First-principles data

- bare Ru(0001), ordered monolayer of the thiol C4H10S (R-SH → RS* + ½ H2, R = butyl), 4.54 molecules per nm², 2 per cell: r2SCAN+rVV10 on rev-vdW-DF2 geometries (remark: this kind of calculation missed its lab check; such changes were mostly too negative) work function shift ΔΦ on coating -2.34 eV
- gaseous AlPhCl2, name: dichloro(phenyl)aluminium: binary-encounter-Bethe (BEB) theory on Hartree-Fock orbitals with an ωB97M-V threshold (remark: not checked against measurements) maximum total electron-impact ionization cross section 20.6 Å², position of the maximum in the electron ionisation cross-section 72 eV